DFT results

1. BaAs3 (C2/m), +1% uniaxial strain along [001]: AM05 density of states within about 0.2 eV of the Fermi level 0.117 states/eV per atom, energy relative to the unstrained cell 0.452 meV/atom, uniaxial stress, positive in tension 0.487 GPa
2. Au3CoIn4 (P-3m1, no. 164): DFT (LDA) lowest optical phonon at the zone centre (negative if imaginary) 59.56 cm⁻¹